crystal, space group, system, functional, remark, result
Y3Au3Bi4, I-43d, Bi vacancy, r²SCAN+rVV10 with HSE06 band edges, -, "zero-phonon energy for hole capture at a centre of charge 0 0.48 eV; relaxation energy E_rel (hole capture, initial charge 0) 0.06 eV; Eem (radiative h⁺ capture, initial charge 0) 0.42 eV; luminescence band width at room temperature for capture of a hole by the defect with charge 0 0.13 eV"
Ga2TeSe2, I41md, interstitial Se, r²SCAN+rVV10 with HSE06 band edges, further charges may be stable, "zero-phonon energy for hole capture at a centre of charge -2 2.03 eV; relaxation energy E_rel (hole capture, initial charge -2) 0.36 eV; average vibrational quantum for hole capture by a center of charge -2 17 meV; lower-bound Huang-Rhys factor for capture of a hole by the defect with charge -2 21.5; classical hole capture barrier (q = -2) 1.96 eV; Eem (radiative h⁺ capture, initial charge -2) 1.67 eV"
NaCu2HfCl8, P-1, -, r²SCAN+rVV10, -, size of the spin moment per copper atom with spin-orbit interaction included 0.34 μB
K2PtBr4, P4/mmm, "(110) surface, top layer half a layer of K, then Br, from the bulk band edges", HSE06, -, conduction band minimum below the vacuum level 2.54 eV
SrCaVF6, P-31c, "(10-10) surface, top layer VF2 (out of CaVF2), then 2 F, Ca (out of CaVF2) and 2 F", r²SCAN+U, -, computed surface gap 1.51 eV
Y2IrO6, P2_1/c, "(011) surface, top layer O, then Y, O and O", r2SCAN, -, depth of empty surface states below the conduction band minimum 0.17 eV; directionally averaged tensile surface stress -0.3 N/m
rutile TiO2, P4_2/mnm, Cu-on-Ti substitution (Cu(Ti)), DD-RSH-CAM, further charges may be stable, 300 K emission peak width (FWHM) for capture of a CBM electron by the -1 charge state 0.71 eV
TcAl6, Cmcm, "(110) surface, ending in Al over 2 Al", r2SCAN, -, work function 3.88 eV
W0.75Zr0.25S2, R3m, random alloy, r²SCAN+rVV10, -, formation enthalpy -1.01 eV atom⁻¹
Sc5Rh, C2/m, "(20-1) surface, ending in half a plane of Sc over Sc and Sc", r2SCAN, -, sphere-integrated magnetic moment of the topmost scandium atoms 0.39 μB
FeSbO4, Cmmm, "(131) surface, top layer O, then O and FeSb, from the bulk band edges", r²SCAN+U, -, conduction band minimum below the vacuum level 4.77 eV
Y6AuS5, C2/m, "(001) surface, top layer half a layer of AuS2, then 3 Y", r2SCAN, -, directionally averaged tensile surface stress 1.5 N/m